Calculated properties

tetragonal K2VCoAs2 (P-4m2) by r²SCAN -> crystallographic density Dx 3.22 g/cm3, decomposition energy (negative if stable) 96 meV per atom, cohesion energy 3.28 eV/atom, DOS(EF) 0.43 per eV per atom
rhombohedral Cs2MgSn3O8 (R-3m) by r²SCAN -> crystallographic density Dx 5.28 g/cm3, decomposition energy (negative if stable) -31 meV per atom, cohesion energy 4.55 eV/atom